First-principles data

## 4H-CSi [P63mc], Sn_C, on the 2b site with 4 Si neighbours at a mean 1.88 Å
DFT (r2SCAN) results
nearest-neighbour distance d_NN of Sn (neighbour: Si), charge +1: 2.29 Å
off-center displacement of Sn (charge state +1): 0.03 Å
nearest-neighbour distance d_NN of Sn (neighbour: Si), charge 0: 2.28 Å
off-center displacement of Sn (charge state 0): 0.01 Å